Calculated properties

crystal & symmetry & system & theory & remark & highest-frequency Γ mode without LO–TO splitting [cm⁻¹] \\
\hline
Pt-Al compound Pt$_2$Al$_3$ & I4/mmm & in the unit cell of Co$_2$Al$_3$ & DFT (PBEsol) & without LO-TO splitting & 451 \\
Hf$_3$SiC & Pm$\bar{3}$m & - & r2SCAN meta-GGA & without LO-TO splitting & 592 \\
PbBrI & R-3m & +1% biaxial strain in the (0001) plane & r²SCAN+D3(BJ) & without LO-TO splitting & 131 \\
CdMg$_2$STe$_2$ & C222 & - & PET-OMAD-S (machine-learned potential) & without LO-TO splitting & 301 \\
Sc2Se3 & R-3 & - & PET-OMat-S (machine-learned potential) & without LO-TO splitting & 300 \\
Si$_3$Se$_4$ & Pbam & uniaxial [010] strain of -1.6% & DFT (PBEsol) & without LO-TO splitting & 387 \\
Fe-Co compound Fe$_2$Co & P$\bar{3}$m1 & - & SevenNet-l3i5 (machine-learned potential) & without LO-TO splitting & 245 \\
TaPtS$_3$Se & P3m1 & - & HSE06+D3(BJ) & without LO-TO splitting & 378 \\
KMgCuS$_2$ (potassium magnesium copper sulfide) & P2/c & external pressure of 3 GPa & HISS & without LO-TO splitting & 432 \\
Cs$_2$TaSBr$_5$ & I4mm & - & DFT (PBEsol) & without LO-TO splitting & 465 \\
C40 vanadium disilicide & - & shear strain of +1.5% between the [11$\bar{2}$0] and [1$\bar{1}$00] directions & r2SCAN meta-GGA & without LO-TO splitting & 429 \\
BiInSe$_3$ (bismuth indium selenide) & R3m & external pressure of 3 GPa & rVV10 & without LO-TO splitting & 184 \\